Simulation summary

SnHfSi2O8 in Pmmm, on the lattice of SnGeSi2O8 by HSE06@PBE → computed energy band gap 3.9 eV